Hg3ZnS2Te2 (Amm2) was studied in Stillinger-Weber (force field), where its Debye temperature ΘD from the average sound velocity equals 178.6 K.